- MoSTe (P-3m1), neutral Te-on-Mo antisite (Te_Mo), +3% biaxial strain in the (0001) plane of the ordered structure, 24-atom supercell, referenced to the pure elements: AM05 (remark: doubtful: it includes the strain energy of another functional's geometry) energy of formation 4.0 eV